Simulation summary

crystal & system & theory & remark & result \\
\hline
interstitial C near the interface of SiO2 on 4H-SiC(1-100) & 1.1 Å into the amorphous SiO2 from interface 1, bonded to 1 C + 1 O at charge +2, bonded to 1 O + 2 Si at charge -2 & r²SCAN & one site in one model; includes a wider rearrangement of the stack; the same calculation in HSE06 missed its lab check & thermodynamic charge-state transition energy (0/-1) measured from the valence band top of 4H-SiC 2.04 eV \\
O-vacancy defect near the Al$_2$O$_3$–4H-SiC(0001) interface & 2.9 Å into the amorphous Al2O3 from interface 1, the Si face, (0001), of 4H-SiC against Al2O3, at a site bonded to 3 Al & HISS & one site in one model; a metastable level in HSE06; includes a wider rearrangement of the stack; not converged with the cell's size; a lower structure may be missing; the same calculation in HSE06 missed its lab check & thermodynamic charge-state transition energy (+2/+1) measured from the valence band top of 4H-SiC 3.21 eV \\